{"compound": "Co3PtNi3", "space_group": "P63/m", "system": "(0001) surface, 10.2 Å film", "method": "DFT (r2SCAN)", "E_vac − EF [eV]": 4.98}